Simulation summary

TaOs2Al (space group Fm-3m), point defect Ga_Al, 1 in 8
functional: DFT (PBE)
density of states within about 0.4 eV of the Fermi energy: 0.067 states/eV per atom

LiTiO2 (space group I4_1/amd), point defect C_i^{0}, 32-atom cell
functional: RPBE
density of states within about 0.4 eV of the Fermi energy: 0.294 states/eV per atom

TaSiC2 (space group P3m1), point defect Ta_Si^{0} (site 1 of 3), 36-atom cell
functional: DFT (LDA)
density of states within about 0.4 eV of the Fermi energy: 0.363 states/eV per atom

D03-ordered triiron aluminide
functional: DFT (PBE)
density of states within about 0.4 eV of the Fermi energy: 0.907 states/eV per atom
DOS spin polarization near E_F: -39.68 %
largest local magnetic moment (spin contribution): 2.416 μB
experiment: ordered moment = 2.16 μB (DO3, for Fe, 298 K, Fe_II site (8 Fe neighbours), spin moment, neutron diffraction)

CoNb3S6 (space group P6_322)
functional: LAK
density of states within about 0.4 eV of the Fermi energy: 0.308 states/eV per atom

NiAl2 (space group P-3m1)
functional: DFT (r2SCAN)
density of states within about 0.4 eV of the Fermi energy: 0.400 states/eV per atom

MgCuAs (space group P4/nmm), point defect Be_Cu, 1 in 8
functional: DFT (LDA)
density of states within about 0.4 eV of the Fermi energy: 0.146 states/eV per atom

SnGe (space group P63mc)
functional: vdW-DF-cx
density of states within about 0.4 eV of the Fermi energy: 0.057 states/eV per atom